Calculated properties

Calculations on a germanium-for-antimony substitution in ordered AlP<sub>0.5</sub>Sb<sub>0.5</sub> [I-42d] (1 in every 10 substituted) with r²SCAN yield a cell length a of 5.813 Å, a unit-cell edge length c of 11.52 Å, a mean dopant-site bond length (CN = 4) of 2.475 Å and a change in cell volume per atom of -0.969 %.
With LDA, we obtain for the (0 1 0) facet of ordered In<sub>0.4</sub>Al<sub>0.6</sub>As [Cm] (d<sub>slab</sub> = 8.3 Å) an IP of 5.4 eV.
Calculations on the cesium zinc arsenide CsZnAs [C2/m] with HSE yield a cell length a of 14.62 Å, a b lattice parameter of 4.240 Å, a unit-cell edge length c of 6.813 Å, a theoretical density of 4.464 g cm⁻³, a mean distance to the closest neighbouring atom of 2.879 Å and a β (conventional cell) of 105.8 °.
Calculations on tetragonal Ba1 Mn1 P2 Rh1 [I-4m2] with LDA yield an electronic density of states near the Fermi level (within about 0.4 eV) of 0.582 states/eV per atom.